Simulation summary

compound & symmetry & case & functional & remark & result \\
\hline
reaction Al(N(CH3)2)(dmap)* → Al(N(CH3)2)* + dmap* on Al-terminated θ-CuAl2(001) & - & dmap: 1-dimethylamino-2-propoxide & harmonic transition-state theory on rev-vdW-DF2 & this method missed its lab check on barriers & lg(k$_{fwd}$/s⁻¹) at 200 °C -2.0; lg(k$_{fwd}$/s⁻¹) at 300 °C 0.7; lg(k$_{fwd}$/s⁻¹) at 400 °C 2.6; log10 of the reverse reaction rate per site in s⁻¹ at unit coverages and 300 °C 0.7 \\
a regular C-C bond with added 2 H near the interface of SiO2 on the polar faces of 4H-SiC (model 4) & - & 1.1 Å into the 4H-SiC from interface 1, the Si face, (0001), of 4H-SiC against SiO2 & TASK & one site in one model; a metastable level in HSE06; the defect moves or rebonds away from this site; the same calculation in HSE06 missed its lab check & (+2/+1) charge transition level above the VBM of 4H-SiC 0.53 eV \\
missing O atom with 2 H atoms added, near the boundary of amorphous SiO$_{2}$ on amorphous InGaZnO$_{4}$ & - & at a depth of 5.6 Å in amorphous SiO$_{2}$ from interface 1 & TASK & one site in one model; a metastable level in HSE06; the same calculation in HSE06 missed its lab check & E$_{t}$ − E$_{v}$ (+1/0), a-InGaZnO$_{4}$ 2.28 eV \\
pristine Ru(0001) & - & reaction AlMe2(OiPr) → AlMe(OiPr)* + Me* (AlMe2(OiPr) = isopropoxodimethylaluminium) at a full inhibitor layer of butanethiol (bound by BuSH → C4H9S* + ½ H2; 5.7 per nm²), 10 Pa gas pressure, 1.57 nm² cell & transition-state theory on rev-vdW-DF2//r²SCAN+rVV10 & not checked against measurements; an unconfirmed saddle; the inhibitors move aside, over an unknown barrier; the product can fall back, so it assumes a further step that takes 1 s; with estimated vibrations & log10 of net reaction events per site per second at 150 °C, disregarding competing reactions -35.7; log10 of net reaction events per site per second at 250 °C, disregarding competing reactions -31.9; log10 of net reaction events per site per second at 350 °C, disregarding competing reactions -29.2 \\
the gas-phase dissociation GeH3(iBu) → GeH2(iBu) + H & - & - & ωB97M-V//ωB97X-D3(BJ) & not checked against measurements & bond strength (BDE, 0 K) 3.55 eV \\
an O vacancy in amorphous Ga-Zn oxide (Ga:Zn = 1:2) & - & 156-atom sample no. 6 & HSE06 (relaxed in HSE06) & a learned potential made the glass; not checked against measurements & long-range migration barrier from the lowest-energy site, charge state +2 1.16 eV \\
SiMe3(OMe) adsorbed on amorphous Al2O3 with 7.2 OH per nm² & - & coverage 0.90 per nm², intact & RPA+rSE@PBEsol//r²SCAN+rVV10 & not checked against measurements; one small patch, and a learned potential made the glass; the surface is metastable, as it has a lower form & E$_{slab}$+ads − E$_{slab}$ − E$_{ads}$,free -1.16 eV \\
silicon (Si) & - & interstitial Ta, charge +1, spin 1, about C3v symmetry, nucleus: Si with 4 Si at 2.33 to 2.46 Å and 1 Ta at 2.44 Å, 2.44 Å from the atom with the most spin & HSE06 & the ground state is unsure; sensitive to the k-mesh & integrated spin magnetization in the atom's Voronoi volume 0.040 electrons; s-orbital spin population in the atom's PAW sphere -0.002 electrons; local p-channel spin population (PAW-sphere projection) -0.002 electrons; integrated d spin density inside the atomic PAW sphere 0.006 electrons \\
platinum (Pt) & #225 & sheared along [-1-12] on (111), cell otherwise free to relax & GGA-PBEsol & sensitive to the electronic smearing; past the first instability in r2SCAN & shear stress (true) at 21% applied shear strain 5.96 GPa \\
gaseous GeCl3(OSiMe3)⁺ & - & doublet, cation of: trichloro(trimethylsiloxy)germane & ωB97X-D3(BJ) & - & max. bond angle Cl-Ge-O 107 deg \\
(0001) face of beta-Si$_{3}$N$_{4}$ carrying 6.0 NH$_{2}$ sites and 6.0 NH sites per nm² & - & band of the symmetric N-H stretch of weakly hydrogen-bonded NH2 bonded to Si (one mode per cell) at the reacting site after the step N-H* + SiH3(NiPr2) → N-SiH3* + HNiPr2, 1.5 nm² surface cell & GGA-PBEsol & not checked against measurements; the product may have lower forms & integrated IR absorption intensity per cell, polarised along the surface normal 0.4 km/mol \\
tetragonal BaTiO$_{3}$(001) film (space group P4mm) between two short-circuited SrO-terminated SrRuO$_{3}$(001) electrodes & - & 17 cation planes thick, ending in TiO2, cubic perovskite SrRuO3 strained to fit the film, abrupt single-domain model, with Zr in place of all the outermost cations at its top interface, polarized toward the top interface, planes counted from the interface that the polarization points away from & r²SCAN+rVV10 & not checked against measurements & layer-resolved out-of-plane cation–anion polar shift (cation layer 1) 0.12 angstrom; layer-resolved out-of-plane cation–anion polar shift (cation layer 2) 0.10 angstrom; layer-resolved out-of-plane cation–anion polar shift (cation layer 3) 0.11 angstrom; layer-resolved out-of-plane cation–anion polar shift (cation layer 4) 0.10 angstrom; layer-resolved out-of-plane cation–anion polar shift (cation layer 5) 0.12 angstrom; layer-resolved out-of-plane cation–anion polar shift (cation layer 6) 0.10 angstrom \\